ZnCa$_4$O$_5$ (I4, #79) by HISS -> V/N 13 Å3/atom
InZrY$_2$O (P4/mmm, #123) by MACE-MPA-0 (machine-learned potential) -> V/N 21 Å3/atom
rhombohedral CsGeBr$_3$ by B3PW91 -> V/N 39 Å3/atom
SnFe$_5$ (P$\bar{3}$m1, #164) by HSE06 -> V/N 14 Å3/atom
Y2ZrN3 (P-3m1) by MS-B86bl -> V/N 14 Å3/atom
Cs2Al2Sb2S (C2/m) by r2SCAN -> V/N 34 Å3/atom
ScTiNO2 (I212121) by HSE06 -> V/N 11 Å3/atom
MgTaAu2 (I4/mmm) by rev-vdW-DF2 -> V/N 18 Å3/atom
Pt$_5$Ta (C2/m, #12) by rVV10 -> V/N 16 Å3/atom
Sn$_7$Pd$_5$ (I4mm, #107) by HSE06 -> V/N 21 Å3/atom
TiSi$_3$C$_4$ (P3m1, #156), +0.8% [0001] uniaxial strain by PBEsol -> V/N 11 Å3/atom
MgPd3Co2 (P-3m1) by EAM (force field) -> V/N 15 Å3/atom